Compound & Space group & System & Functional & Remark & Ballistic conductance per width G/W at -0.2 eV relative to the Fermi level [G₀/nm] & Ballistic conductance per width G/W at -0.1 eV relative to the Fermi level [G₀/nm] & Ballistic conductance per width G/W at +0.1 eV relative to the Fermi level [G₀/nm] & Ballistic conductance per width G/W at +0.2 eV relative to the Fermi level [G₀/nm] \\
\hline
ScAl & Pm-3m & freestanding 0.49 nm (111) film, 5 atomic layers, Al-terminated on both sides, T = 300 K, transport along [10-1] & PBEsol on rescaled r2SCAN geometries & not checked against measurements; partly reconstructed from the ideal cut; functionals differ widely on its moments & 1.93 & 3.23 & 4.18 & 2.39 \\